Simulation summary

β-Ga2O3 (C2/m) with F on 2.78% of the O sites (1.6×10²¹ cm⁻³), periodic array of neutral dopants, site beside 3 Ga (1 of them tetrahedral), at the undoped r2SCAN lattice, site symmetry m, no spin-orbit coupling
functional: HSE06 on r2SCAN geometries
remark: this method missed its lab check; another form is close in energy, and other methods may prefer it
calculated change in the band gap (undoped host with as many electrons in jellium): -0.168 eV
rise of the absorption edge (undoped host with as many electrons in jellium): 1.290 eV
optical effective mass (undoped host with as many electrons in jellium): 0.450 m_e
unscreened plasma energy (undoped host with as many electrons in jellium): 2.20 eV

Mg1 O1 (Fm3̄m, cubic), bismuth substitutional on magnesium
functional: r2SCAN with HSE06 band edges
remark: spin-orbit coupling matters here, and is left out; an unsure finite-size correction; the host's gap may be too narrow
transition level above valence band (+3/+2): 1.31 eV
transition level below conduction band (+3/+2): 5.23 eV
transition level above valence band (+2/+1): 1.69 eV
transition level below conduction band (+2/+1): 4.85 eV